Computed values

r²SCAN+rVV10 gives La3YBi5 in P6_3/mcm an occupation n_6p per Bi atom of 3.5 and a normalized first moment of the occupied Bi 6p projected density of states about E_F of -2.04 eV.

r²SCAN+U predicts that MnInWO6 in P4_2nm has an occupation n_3d per Mn atom of 4.9, a band center ε_3d − E_VBM of occupied Mn states of -3.97 eV, an occupation n_5s per In atom of 0.5, a band center ε_5s − E_VBM of occupied In states of -6.47 eV, an occupation n_5p per In atom of 0.6 and a band center ε_5p − E_VBM of occupied In states of -4.93 eV.

r²SCAN+rVV10 predicts that C18H10FeN4 in P-1 has an occupation n_1s per H atom of 0.7 and a band center ε_1s − E_VBM of occupied H states of -6.79 eV.

r²SCAN predicts that V12CrGe3 in Pmmm has an occupation n_4p per Ge atom of 3.3 and a normalized first moment of the occupied Ge 4p projected density of states about E_F of -3.70 eV.